{"formula": "clean (0001) surface of cobalt", "case": "Cl atom (bonded to Zr, and to 2 Co of the surface; one of 2 alike) of intact adsorbed ZrCl4, surface coverage 1.19 nm⁻²", "xc": "r2SCAN+rVV10", "Cl–Zr bond length [Å]": 2.54, "shortest Cl–Co bond length to the surface [Å]": 2.53, "d_max(Cl–Co_surf) [Å]": 2.54, "height along the surface normal, measured from the adsorbate-free slab's topmost heavy atom [Å]": 2.3}
{"formula": "amorphous Si2N2O with 1.7 NH2, 3.4 OH and 3.4 NH per nm²", "case": "Cl atom (bonded to Zr; one of 4 alike) of intact adsorbed ZrCl4, coverage 0.85 per nm²", "xc": "r2SCAN+rVV10", "remark": "one small patch, and a learned potential made the glass; the surface is metastable, as it has a lower form", "Cl–Zr bond length [Å]": 2.35, "height along the surface normal, measured from the adsorbate-free slab's topmost heavy atom [Å]": 2.6}